Computed values

With r2SCAN meta-GGA, we obtain for Ag-doped Σ9 (114)[1-10] symmetric tilt grain boundary of fcc Cu (most open Cu substitutional site, solute coverage 1/1.08 nm⁻²) (remark: this method missed its lab check) a segregation energy from a substitutional site in bulk Cu (negative if bound) of -0.50 eV.